[PBEsol at r2SCAN's lattice] ZnTe in F-43m, complex of a Zn vacancy and an Al dopant on a Zn site (VZn–AlZn), charge -1, Cs symmetry, local vibrational mode: the 2nd highest of 3: harmonic wavenumber (64-site cell, one k-point) = 282 cm-1
[ωB97M-V//r2SCAN+rVV10] SnF4(001), reaction Sn(Me2amd)2* + 2 F* → Sn vacancy + SnF2(Me2amd)2(g) (Me2amd = N,N'-dimethylacetamidinate) at a top Sn atom (originally bonded to 6 F), 1.65 nm² cell (remark: not checked against measurements): desorption energy of the etch product = 4.67 eV
[r2SCAN+rVV10 on rev-vdW-DF2 geometries] bare WC(0001), ending in W, ordered monolayer of the amine C12H27N (R-NH2 → RNH2*, R = dodecyl), coverage 5.47 molecules nm⁻², 2 per surface cell (remark: not checked against measurements): reaction energy per molecule (from the uncoated surface and the gas, negative if favourable) = -2.01 eV, work function of the uncoated surface = 5.15 eV
[PBE0-D3(BJ)//ωB97X-D3(BJ)] gas-phase insertion MoH2(EtCp)2 + SiF2 → MoH(SiHF2)(EtCp)2 (remark: the same calculation in ωB97M-V missed its lab check on transition metals' reaction enthalpies): reaction enthalpy at 298 K = -214.8 kJ/mol
[r2SCAN] In-Zn-O in the amorphous phase (In:Zn at. ratio 1:3), Zn atom (bonded to 4 O; 3.97 Å from the defect) at interstitial H (charge -1; as a hydroxyl; nearest metals Zn at 2.4 Å, Zn at 2.4 Å, Zn at 2.7 Å, Zn at 2.8 Å and Zn at 2.9 Å) (remark: not checked against measurements; a learned potential made the glass; it may ionize in a larger cell; metals trap two of the electrons, and in HSE06 such forms are almost never as stable as charge +1; includes a lasting rearrangement of the glass; without the cell's charged background, about 0.2 eV higher per unit of positive charge; with the core hole its sign may differ): initial-state Zn 1s binding-energy shift (relative to its element's mean in the defect-free film) = 0.16 eV, initial-state Zn 1s binding-energy shift (relative to the same atom without the defect) = 0.06 eV
[HSE06] corundum (Al2O3), complex of an O vacancy and a N dopant on an O site (VO–NO), N↑ − N↓ equivalent to 1 μB at q = +2 and 0 μB at q = +1, higher-lying local minimum at q = +1: mass-weighted displacement ΔQ between the charge states (+2/+1) = 1.64 amu^½ Å, largest displacement of an atom between the charge states (+2/+1) = 0.15 Å
[r2SCAN+rVV10] amine-functionalized monoclinic HfO2(001) bearing 3.8 bridging NH2 and 3.8 bridging OH groups per square nanometer, surface Hf atom (bonded to 5 O and N, and to F of the adsorbate; 1.2 Å below the adsorbate-free surface's top heavy atom; one of 2 alike) beside reacted MoF6 (split into F5Mo (on O) and F (on Hf)), adsorbed at an areal density of 0.95/nm² (remark: the surface is metastable, as it has a lower form; other products may be lower): shortest bond length Hf-O = 1.98 Å, longest bond length Hf-O = 2.25 Å, bond length Hf-N = 2.21 Å, bond length Hf-F (to the adsorbate) = 2.15 Å
[rev-vdW-DF2//r2SCAN+rVV10] clean Ir(100) surface after uptake of 3.4 Cl atoms/nm², removal of one surface atom as IrCl3(g), A = 1.18 nm² per surface cell (remark: not checked against measurements; an upper bound): removal energy (at the easiest site found, with any ligands taken from the surface) = 7.63 eV
[PBEsol on HSE06 geometries] zinc-blende GaAs in F-43m, O on As's site next to Se on As's site, charge +1, spin 1/2, about Cs symmetry, nucleus: As with 4 Ga at 2.45 to 2.47 Å, 10.24 Å from the atom with the most spin (remark: this charge is never the stable one; rough, as it's sensitive to the k-mesh): quadrupole coupling eQVzz/h of ⁷⁵As = -10.4 MHz
[r2SCAN molecular dynamics] clean W(110) surface, one impact of a neutral 25 eV Kr atom, normal impact, in-plane distance from the aim point 0.87 Å for outermost-layer W and 0.84 Å for W at depth 2.1 Å, sample at 0 K, depths referenced to the topmost host atom, negative outward (remark: one trajectory, not a mean): depth of the projectile (at 53.3 fs) = -1.20 Å, depth of the projectile (at 70.4 fs) = -1.39 Å, depth of the projectile (at 101.2 fs) = -2.38 Å, depth of the projectile (at 115.5 fs) = -2.92 Å, depth of the projectile (at 129.7 fs) = -3.46 Å, depth of the projectile (at 158.1 fs) = -4.54 Å
[PBEsol on HSE06 geometries] wurtzite GaN in P63mc, complex of a P dopant on a N site and a Fe dopant on a Ga site (PN–FeGa), charge +1, spin 2, about C3v symmetry, nucleus: Fe with 3 N at 1.91 Å and 1 P at 2.22 Å, part of the defect and with the most spin (remark: may be spin-contaminated): net spin on the atom (in its Voronoi cell) = 3.099 electrons
[r2SCAN] amorphous In-Ga oxide (In:Ga = 1:2), O atom (bonded to 2 In and 1 Ga; 3.34 Å from the defect) at an O vacancy (charge 0; the missing O was bonded to 3 Ga; nearest metals Ga at 1.5 Å, Ga at 1.6 Å, Ga at 2.6 Å, In at 3.1 Å and Ga at 3.4 Å) (remark: not checked against measurements; a learned potential made the glass; with the core hole its sign may differ): initial-state O 1s binding-energy shift (relative to its element's mean in the defect-free film) = -0.84 eV, initial-state O 1s binding-energy shift (relative to the same atom without the defect) = -0.30 eV
[r2SCAN] (Zn, Hf)-codoped w-AlN with Zn on 16.7% and Hf on 16.7% of cation sites, (0001) film with εxx = εyy = +3% in the film plane, one Al32Zn8Hf8N48 SQS supercell, all dipoles reversed together via the layered hexagonal structure (remark: the same calculation in r2SCAN+rVV10 missed its lab check; real films switch at far lower fields): intrinsic coercive field from the path's steepest slope (forward) = 16.9 MV/cm, intrinsic coercive field from the path's steepest slope (backward) = 16.3 MV/cm
[PBEsol] polar orthorhombic (Pca21) ZrO2 with Sn on 6.25% of the cation sites, (001) film at -2% biaxial strain, one quasi-random Zr30Sn2O64 cell (remark: not checked against measurements): mean static permittivity (at fixed strain) = 24.2, static permittivity normal to the film (at fixed strain) = 26.5, mean optical permittivity = 5.51, static permittivity along the long axis a (at fixed strain) = 20.8, static permittivity along b (at fixed strain) = 25.3, static permittivity along the polar axis c (at fixed strain) = 26.5
[PBEsol] a single Mg adatom at a close-packed step of V(110) (remark: the same calculation in r2SCAN+rVV10 missed its lab check on barriers; the search for paths was incomplete; a saddle lies slightly off the traced path): hopping barrier on the upper terrace = 0.044 eV, hopping barrier along the step's foot = 0.087 eV, barrier for descending the step by a hop, from its upper edge = 0.613 eV, Ehrlich-Schwoebel barrier by a hop (descent saddle less terrace saddle) = 0.719 eV, barrier for descending the step by exchange, from its upper edge = 0.804 eV, Ehrlich-Schwoebel barrier by exchange (descent saddle less terrace saddle) = 0.911 eV
[rev-vdW-DF2] SiH2I adsorbate on the Si-terminated (111) surface of CoSi2 precovered with 3.4 C₂H₅C₅H₄ per nm², lateral cell area: 1.49 nm² (remark: the layer rearranges into a higher form than its reference, and a lower one may exist; the layer has a lower arrangement that the search missed): net Bader charge on the adsorbate = -0.28 e, work function change on adsorption = 0.25 eV, highest harmonic wavenumber of the adsorbate = 2185 cm-1
[r2SCAN] zinc-blende AlAs in F-43m, Al-on-As antisite defect (AlAs), overall spin moment 0 μB when the defect charge is +4, 1 μB when it is +3 (remark: one charge is never the lowest (negative U); one charge would lose its carrier to a band; from an extrapolated curve; such barriers missed their lab check, and real ones can be far lower): classical capture barrier from the configuration-coordinate curves (electron capture at charge +4) = 1.66 eV
[PBEsol] W at the coincidence interface of Cu(111) with C-terminated 3C-SiC(-1-1-1), one solute atom per 0.72 nm², matched at 13:9 surface cells, rotated by 13.9°, SiC strained by -1.4% and -1.4% (remark: not checked against measurements; an idealized interface, with no sites tried inside the SiC): segregation energy from a substitutional site in bulk Cu (negative if bound) (most stable site) = -1.00 eV
[r2SCAN+rVV10] OH-terminated 4H-SiC(0001) (one OH per surface Si atom), band of the torsion of CH3 bonded to Si (mixed with the skeletal bend at Si bonded to three C and O; 2 modes per cell) at the reacting site after the step O-H* + SiMe3(NMe2) → O-SiMe3* + HNMe2, A_cell = 1.0 nm² (remark: an idealized termination; the product may have lower forms; less sure, as it couples to atoms that were held): harmonic wavenumber of the band's lowest mode = 312 cm-1, harmonic wavenumber of the band's highest mode = 324 cm-1
[RPBE + harmonic transition-state theory on rescaled r2SCAN geometries and vibrations] MoN in Pnma, C hopping between interstitial positions, kick-out configuration with C in place of N at the energy minimum, transport along the fastest axis [001], CH4/H2 atmosphere with 1 bar of each gas, hypothetical dilute solution with no compound forming (remark: not checked against measurements; the defect's cell may have distorted, which slightly raises its energy; a lower path may have been missed; reaching this path from the most stable site may cost more): log10 of the permeability in atoms/(m s) (100 °C) = -73.0, log10 of the permeability in atoms/(m s) (400 °C) = -28.0, log10 of the permeability in atoms/(m s) (800 °C) = -6.9
[PBEsol] vacancy-compensated Ga-doped Hf0.5Zr0.5O2 in the antipolar Pbca structure, 12.5% Ga on cation sites, 3.12% V_O on O sites, polar-phase (001) in-plane lattice, ε∥ = 0%, this phase in its lowest-energy epitaxial orientation, single quasirandom Hf14Zr14Ga4O62 supercell (remark: not checked against measurements): energy relative to the polar Pca21 film = 22.0 meV per formula unit
[HISS] interstitial H near the interface of SiO2 on GaN(1-100), 3.3 Å into the amorphous SiO2 from interface 1, bonded to 1 O at charge +1, bonded to 1 Si at charge -1 (remark: one site in one model; a metastable level in HSE06; the same calculation in HSE06 missed its lab check): transition level above valence band of GaN (0/-1) = 2.04 eV
[r2SCAN] Ca/W co-doped tetragonal ZrO2 (P42/nmc) with 6.25% Ca and 6.25% W on the cation sites, unstressed, disorder represented by a single Zr28Ca2W2O64 quasirandom cell (remark: the same calculation in r2SCAN+rVV10 missed its lab check): energy relative to the polar Pca21 phase = -8.6 meV per formula unit
[LAK on r2SCAN geometries] amorphous In-Ga-Zn oxide (In:Ga:Zn = 3:1:2), Zn atom (bonded to 4 O; 3.22 Å from the defect) at interstitial H (charge +1; as a hydroxyl; nearest metals In at 2.4 Å, In at 2.4 Å, Ga at 2.4 Å, Zn at 2.6 Å and Zn at 3.2 Å) (remark: such values missed their lab check; a learned potential made the glass): quadrupole coupling C_Q of ⁶⁷Zn = -22.2 MHz